formula & symmetry & theory & result & experiment \\
\hline
tetragonal gallium vanadate (GaVO4) & I4_1md & r2SCAN+U & density 5.20 g/cm³ & - \\
In2TeS5 & Pnma & r2SCAN+rVV10 & density 4.50 g/cm³; energy above competing phases 89 meV/atom; cohesive energy 3.27 eV/atom & - \\
V2GaAl5 & P4/mmm & r2SCAN meta-GGA & density 4.41 g/cm³; energy above competing phases 1 meV/atom; cohesive energy 4.09 eV/atom; states at Fermi level 0.15 per eV per atom & - \\
tetragonal BeGa2O4 (beryllium gallium oxide) & I-42d & r2SCAN meta-GGA & density 5.02 g/cm³; energy above competing phases 43 meV/atom; cohesive energy 5.28 eV/atom & - \\
trigonal CsPbSb (cesium lead antimonide) & P3m1 & r2SCAN meta-GGA & density 5.89 g/cm³; energy above competing phases 17 meV/atom; cohesive energy 2.47 eV/atom & - \\
KPt2In & I-42d & r2SCAN+rVV10 & density 10.28 g/cm³; energy above competing phases 543 meV/atom; cohesive energy 3.82 eV/atom; states at Fermi level 0.31 per eV per atom & - \\
wurtzite zinc sulfide & - & r2SCAN meta-GGA & density 4.13 g/cm³; energy above competing phases -598 meV/atom; cohesive energy 3.18 eV/atom & density = 4.089 g/cm³ (wurtzite 2H, X-ray density); ZnS (phase not stated): cohesive energy = 147 kcal/mol \\
hexagonal iridium monoboride (IrB) & P-6m2 & DFT (PBEsol) & density 15.85 g/cm³; energy above competing phases 21 meV/atom; states at Fermi level 0.43 per eV per atom & - \\
Pd6Ag5Zn & P4/mmm & r2SCAN meta-GGA & density 10.96 g/cm³; energy above competing phases 13 meV/atom; cohesive energy 3.52 eV/atom; states at Fermi level 0.34 per eV per atom & - \\
tetragonal In2BiTe (indium bismuth telluride) & P4/mmm & r2SCAN+rVV10 & density 7.89 g/cm³; energy above competing phases 32 meV/atom; cohesive energy 2.79 eV/atom; states at Fermi level 0.36 per eV per atom & - \\
In5AsP4 & Cmc21 & r2SCAN+rVV10 & density 4.94 g/cm³; energy above competing phases 7 meV/atom; cohesive energy 3.40 eV/atom & - \\
MgTiB4 & P6/mmm & r2SCAN meta-GGA & density 3.52 g/cm³; energy above competing phases 24 meV/atom; cohesive energy 5.82 eV/atom; states at Fermi level 0.13 per eV per atom & - \\